Computed values

CaAgRhH6 [F-43m] by GW (G0W0@PBEsol) → calculated largest energy gap near the Fermi level 3.526 eV, calculated energy gap between occupied and unoccupied states 3.526 eV
tetragonal ordered LaP₀.₂Sb₀.₈ [I4/mmm], neutral Sb interstitial (Sbᵢ), 30-atom supercell, referenced to the pure elements by SevenNet-l3i5 (machine-learned potential) → defect formation enthalpy ΔHf 3.13 eV
VPt4Pd2 [C2/m], (110) surface, 7.0 Å film by DFT (r2SCAN) → DOS within ~0.2 eV of EF 0.586 states/eV per atom
ScSbO4 [I41md], Sn substituting for Sb, 1 in 4 by mBEEF → total magnetic moment per cell 0.928 μ_B, max. atomic spin moment ms 0.198 μ_B